First-principles data

α-quartz SiO2(0001) with 9.7 geminal silanols per nm², surface O atom (bonded to H and Si, and to Al of the adsorbate; donating an H bond to O; 0.1 Å below the adsorbate-free surface's top heavy atom) beside intact adsorbed AlMe3, coverage 0.70 per nm² by r2SCAN+rVV10 → bond length O-H 1.00 Å, bond length O-Si 1.65 Å, bond length O-Al (to the adsorbate) 2.00 Å, hydrogen-bond length from H to its acceptor (donated to O) 1.63 Å
a-Al2O3 with OH coverage of 7.2 nm⁻², surface O atom (bonded to H and 2 Al; donating an H bond to O; 2.5 Å below the adsorbate-free surface's top heavy atom) beside intact adsorbed Al(NMe2)3, surface concentration Γ = 0.90 nm⁻² by r2SCAN+rVV10 (remark: one small patch, and a learned potential made the glass; the surface is metastable, as it has a lower form; at best metastable, as a reacted form is lower; a bond of the surface opens) → bond length O-H 1.02 Å, shortest bond length O-Al 1.80 Å, longest bond length O-Al 1.81 Å, hydrogen-bond length from H to its acceptor (donated to O) 1.57 Å